{"formula": "Pb2Sn2SSe3", "sg": "Pmm2", "case": "-0.75% uniaxial strain along [010]", "xc": "r2SCAN", "d_max from Se to its first coordination shell [Å]": 3.226, "strain averaged over the two transverse directions [%]": 0.049}